hybrid DFT (HSE06) predicts that HgSn7S8 in Pmc21 has a calculated band gap with spin-orbit coupling of 1.31 eV.
hybrid DFT (HSE06) predicts that ZnIn₈Al₆SiP₁₆ in P4̄, no. 81 has a calculated band gap with spin-orbit coupling of 1.97 eV.
r²SCANh gives BiRhTi₄Sn₁₄O₄₀ in P1̄, no. 2 a calculated band gap with spin-orbit coupling of 1.87 eV, a density of 6.67 g/cm³ and an energy above competing phases of 36 meV/atom.
hybrid DFT (HSE06) gives Ga23ReB8N32 in P1 a calculated band gap with spin-orbit coupling of 1.72 eV, a density of 5.78 g/cm³ and an energy above competing phases of 261 meV/atom.
hybrid DFT (HSE06) predicts that Cs8(NO2)(N3)7 in Pmm2 has a calculated band gap with spin-orbit coupling of 4.33 eV.
hybrid DFT (HSE06) gives Y2Mn3Te3O18 in R-3c a calculated band gap with spin-orbit coupling of 4.19 eV.
r²SCANh gives TlBi₇Sc₈(BO₃)₁₆ in R3̄, no. 148 a calculated band gap with spin-orbit coupling of 3.42 eV, a density of 5.47 g/cm³ and an energy above competing phases of 1 meV/atom.
hybrid DFT (HSE06) predicts that BiHf₁₇Sn₆O₄₈ in C2, no. 5 has a calculated band gap with spin-orbit coupling of 1.90 eV.
hybrid DFT (HSE06) gives NaAg2Al3F12 in Cmcm a calculated band gap with spin-orbit coupling of 4.73 eV, a density of 3.99 g/cm³ and an energy above competing phases of 7 meV/atom.
hybrid DFT (HSE06) predicts that Ti8Sn16O47S in Amm2 has a calculated band gap with spin-orbit coupling of 2.60 eV, a density of 6.08 g/cm³ and an energy above competing phases of 70 meV/atom.
hybrid DFT (HSE06) predicts that MgGa₂Si(BO₃)₄ in R3̄, no. 148 has a calculated band gap with spin-orbit coupling of 5.88 eV.
hybrid DFT (HSE06) gives AgCu9Be5Si5Te20 in I-4 a calculated band gap with spin-orbit coupling of 1.22 eV.